Calculated properties

When an In atom (bonded to 4 O; to 5 O without the defect; 2.54 Å from the defect) at interstitial H (charge -1; as a hydroxyl; nearest metals Zn at 2.4 Å, Ga at 2.5 Å, In at 2.5 Å, In at 2.8 Å and Ga at 3.2 Å) in a-InGaZnO4 at a low density of 5.53 g/cm³ is calculated with DFT-r2SCAN (remark: not checked against measurements; a learned potential made the glass; metals trap two of the electrons, and in HSE06 such forms are almost never as stable as charge +1; includes a lasting rearrangement of the glass; without the cell's charged background, about 0.2 eV higher per unit of positive charge; with the core hole its sign may differ), the initial-state In 1s binding-energy shift (relative to its element's mean in the defect-free film) is 0.30 eV and the initial-state In 1s binding-energy shift (relative to the same atom without the defect) is 0.17 eV.